Simulation summary

[r2SCAN] cubic copper in Fm3̄m, interstitial N paired with Mg substituting for Cu, separated by 2.00 Å, 4 host atoms adjacent to both, 5 Cu around N, 108-site supercell: minimum N-Cu distance = 1.89 Å